{"compound": "CaMg6NiO8", "space_group": "P4/mmm, no. 123", "method": "r²SCAN+U shifted to the HSE06 gap", "absorption threshold for vertical transitions at α = 1 μm⁻¹ [eV]": 5.27, "computed onset–gap separation (E_onset − E_gap) [eV]": 0.37, "absorption threshold for vertical transitions at α = 10 μm⁻¹ [eV]": 5.41, "direct absorption coefficient at 589 nm [per μm]": 0.00, "theoretical maximum power conversion efficiency of a 0.5 μm thick solar cell from direct absorption [%]": 0.0}
{"compound": "LaCe3O4Br4", "space_group": "Amm2, no. 38", "method": "r²SCAN+rVV10 shifted to the HSE06 gap", "absorption threshold for vertical transitions at α = 1 μm⁻¹ [eV]": 3.64, "computed onset–gap separation (E_onset − E_gap) [eV]": 0.35, "absorption threshold for vertical transitions at α = 10 μm⁻¹ [eV]": 7.00, "direct absorption coefficient at 589 nm [per μm]": 0.00, "theoretical maximum power conversion efficiency of a 0.5 μm thick solar cell from direct absorption [%]": 0.9}
{"compound": "K3Sc2MoO6", "space_group": "C2/m, no. 12", "method": "r²SCAN+U shifted to the HSE06 gap", "absorption threshold for vertical transitions at α = 1 μm⁻¹ [eV]": 3.23, "computed onset–gap separation (E_onset − E_gap) [eV]": 0.30, "absorption threshold for vertical transitions at α = 10 μm⁻¹ [eV]": 3.99, "direct absorption coefficient at 589 nm [per μm]": 0.00, "theoretical maximum power conversion efficiency of a 0.5 μm thick solar cell from direct absorption [%]": 2.0}
{"compound": "Ba2BiNbO6", "space_group": "C2/m, no. 12", "method": "r²SCAN shifted to the HSE06 gap", "absorption threshold for vertical transitions at α = 1 μm⁻¹ [eV]": 3.21, "computed onset–gap separation (E_onset − E_gap) [eV]": 0.12, "absorption threshold for vertical transitions at α = 10 μm⁻¹ [eV]": 3.78, "direct absorption coefficient at 589 nm [per μm]": 0.00, "theoretical maximum power conversion efficiency of a 0.5 μm thick solar cell from direct absorption [%]": 2.6}
{"compound": "Sr2CaPbS4", "space_group": "P2/m", "method": "r²SCAN+rVV10 shifted to the HSE06 gap", "absorption threshold for vertical transitions at α = 1 μm⁻¹ [eV]": 3.40, "computed onset–gap separation (E_onset − E_gap) [eV]": 0.33, "absorption threshold for vertical transitions at α = 10 μm⁻¹ [eV]": 3.98, "direct absorption coefficient at 589 nm [per μm]": 0.00, "theoretical maximum power conversion efficiency of a 0.5 μm thick solar cell from direct absorption [%]": 1.6}
{"compound": "BaV2O2F8", "space_group": "P-1, no. 2", "method": "r²SCAN+rVV10 shifted to the HSE06 gap", "absorption threshold for vertical transitions at α = 1 μm⁻¹ [eV]": 5.32, "computed onset–gap separation (E_onset − E_gap) [eV]": 0.11, "absorption threshold for vertical transitions at α = 10 μm⁻¹ [eV]": 6.09, "direct absorption coefficient at 589 nm [per μm]": 0.00, "theoretical maximum power conversion efficiency of a 0.5 μm thick solar cell from direct absorption [%]": 0.0}
{"compound": "C9H7NO2", "space_group": "P21", "method": "r²SCAN+rVV10 shifted to the HSE06 gap", "absorption threshold for vertical transitions at α = 1 μm⁻¹ [eV]": 3.67, "computed onset–gap separation (E_onset − E_gap) [eV]": 0.00, "absorption threshold for vertical transitions at α = 10 μm⁻¹ [eV]": 4.31, "direct absorption coefficient at 589 nm [per μm]": 0.00, "theoretical maximum power conversion efficiency of a 0.5 μm thick solar cell from direct absorption [%]": 0.6}
{"compound": "Rb2SbCl3F2", "space_group": "P-1, no. 2", "method": "r²SCAN+rVV10 shifted to the HSE06 gap", "absorption threshold for vertical transitions at α = 1 μm⁻¹ [eV]": 4.32, "computed onset–gap separation (E_onset − E_gap) [eV]": 0.58, "absorption threshold for vertical transitions at α = 10 μm⁻¹ [eV]": 4.39, "direct absorption coefficient at 589 nm [per μm]": 0.00, "theoretical maximum power conversion efficiency of a 0.5 μm thick solar cell from direct absorption [%]": 0.0}
{"compound": "SrV2O6", "space_group": "Pnma, no. 62", "method": "r²SCAN shifted to the HSE06 gap", "absorption threshold for vertical transitions at α = 1 μm⁻¹ [eV]": 4.36, "computed onset–gap separation (E_onset − E_gap) [eV]": 0.03, "absorption threshold for vertical transitions at α = 10 μm⁻¹ [eV]": 4.60, "direct absorption coefficient at 589 nm [per μm]": 0.00, "theoretical maximum power conversion efficiency of a 0.5 μm thick solar cell from direct absorption [%]": 0.0}
{"compound": "BaCoV2O8", "space_group": "P-3, no. 147", "method": "r²SCAN+U shifted to the HSE06 gap", "absorption threshold for vertical transitions at α = 1 μm⁻¹ [eV]": 2.80, "computed onset–gap separation (E_onset − E_gap) [eV]": 0.06, "absorption threshold for vertical transitions at α = 10 μm⁻¹ [eV]": 3.04, "direct absorption coefficient at 589 nm [per μm]": 0.00, "theoretical maximum power conversion efficiency of a 0.5 μm thick solar cell from direct absorption [%]": 7.0}
{"compound": "KCdCrF6", "space_group": "P-31c, no. 163", "method": "r²SCAN+U shifted to the HSE06 gap", "absorption threshold for vertical transitions at α = 1 μm⁻¹ [eV]": 5.82, "computed onset–gap separation (E_onset − E_gap) [eV]": 0.19, "absorption threshold for vertical transitions at α = 10 μm⁻¹ [eV]": 8.37, "direct absorption coefficient at 589 nm [per μm]": 0.00, "theoretical maximum power conversion efficiency of a 0.5 μm thick solar cell from direct absorption [%]": 0.0}
{"compound": "KLiMnS2", "space_group": "I-4m2, no. 119", "method": "r²SCAN shifted to the HSE06 gap", "absorption threshold for vertical transitions at α = 1 μm⁻¹ [eV]": 3.92, "computed onset–gap separation (E_onset − E_gap) [eV]": 0.43, "absorption threshold for vertical transitions at α = 10 μm⁻¹ [eV]": 4.25, "direct absorption coefficient at 589 nm [per μm]": 0.00, "theoretical maximum power conversion efficiency of a 0.5 μm thick solar cell from direct absorption [%]": 0.1}
{"compound": "C22H24La2O16", "space_group": "P-1, no. 2", "method": "r²SCAN+rVV10 shifted to the HSE06 gap", "absorption threshold for vertical transitions at α = 1 μm⁻¹ [eV]": 4.73, "computed onset–gap separation (E_onset − E_gap) [eV]": 0.10, "absorption threshold for vertical transitions at α = 10 μm⁻¹ [eV]": 4.73, "direct absorption coefficient at 589 nm [per μm]": 0.00, "theoretical maximum power conversion efficiency of a 0.5 μm thick solar cell from direct absorption [%]": 0.0}
{"compound": "MgCr2F12", "space_group": "P-1, no. 2", "method": "r²SCAN+U+rVV10 shifted to the HSE06 gap", "absorption threshold for vertical transitions at α = 1 μm⁻¹ [eV]": 2.85, "computed onset–gap separation (E_onset − E_gap) [eV]": 0.09, "absorption threshold for vertical transitions at α = 10 μm⁻¹ [eV]": 4.42, "direct absorption coefficient at 589 nm [per μm]": 0.00, "theoretical maximum power conversion efficiency of a 0.5 μm thick solar cell from direct absorption [%]": 4.4}
{"compound": "BaZn2(SeO3)2Cl2", "space_group": "R-3m", "method": "r²SCAN shifted to the HSE06 gap", "absorption threshold for vertical transitions at α = 1 μm⁻¹ [eV]": 5.81, "computed onset–gap separation (E_onset − E_gap) [eV]": 0.12, "absorption threshold for vertical transitions at α = 10 μm⁻¹ [eV]": 6.26, "direct absorption coefficient at 589 nm [per μm]": 0.00, "theoretical maximum power conversion efficiency of a 0.5 μm thick solar cell from direct absorption [%]": 0.0}
{"compound": "C9H9BrO", "space_group": "P21/c", "method": "r²SCAN+rVV10 shifted to the HSE06 gap", "absorption threshold for vertical transitions at α = 1 μm⁻¹ [eV]": 5.00, "computed onset–gap separation (E_onset − E_gap) [eV]": 0.02, "absorption threshold for vertical transitions at α = 10 μm⁻¹ [eV]": 5.09, "direct absorption coefficient at 589 nm [per μm]": 0.00, "theoretical maximum power conversion efficiency of a 0.5 μm thick solar cell from direct absorption [%]": 0.0}